DFT results

Compound	Symmetry	Case	Functional	Remark	Result
PbTaO3	Pm-3m	-	vdW-DF3-opt1	-	bulk elastic modulus 203 GPa
orthorhombic Ru3Zn2Si	Cmmm	-	r2SCAN+rVV10	-	enthalpy of formation -0.2 eV/atom
triclinic ZnScAlSe3Te	P1	on the lattice of ZnGaAlSe3Te	PBEsol	without LO-TO splitting	highest Γ-point phonon frequency 360 cm-1
LaCuP2	I-4m2	-	r2SCAN-L	-	mean atomic volume 19 Å3/atom
NaYSeTe	R3m	-	PET-MAD-S 1.6 (machine-learned potential)	-	mean atomic volume 28 Å3/atom
cubic La2PtPd	Fm-3m	-	PBEsol	-	density of states within about 0.2 eV of the Fermi energy 0.809 states/eV per atom; ⟨v_F⟩ 5.348 10⁵ m/s; Voigt–Reuss–Hill shear modulus 17.24 GPa; Hill Young's modulus E_H 48.55 GPa; single-crystal elastic constant C11 119.4 GPa; single-crystal elastic constant C12 72.43 GPa
cubic RuRhCdSn	F-43m	-	SOGGA11	-	wavenumber of the lowest-lying optical phonon at the Brillouin zone centre (negative if imaginary) 138.8 cm-1
monoclinic Sn5GeSi3C	Cm	at 1 GPa	optB88-vdW	-	density of states within about 0.2 eV of the Fermi energy 0.052 states/eV per atom